r²SCAN gives ScTaAu₈ (P4/m) (remark: doubtful) an enthalpy of mixing ΔH_mix from the I4/m end members TaAu₄ and ScAu₄ of -24.16 meV/atom.